Calculated properties

With DFT (PBEsol), we obtain for RbPbI3 (Pnma) a volume of 41.9 Å³/atom.
With r2SCAN+rVV10, we obtain for SnCdO<sub>2</sub> (#122) a volume of 17.4 Å³/atom.